bare Cu(100), surface Cu atom (bonded to 8 Cu, and to Cl of the adsorbate; level with the adsorbate-free surface's top heavy atom; one of 8 alike) beside reacted Cl2 (split into 2 × Cl (on Cu)), coverage 0.99 per nm² / PBEsol ΔSCF on r2SCAN+rVV10 geometries (remark: other products may be lower) / core-level Cu 2p3/2 binding energy (from the Fermi level, calibrated to one measured line) 932.53 eV / core-level Cu 2p3/2 binding-energy shift (relative to the substrate's own line) -0.28 eV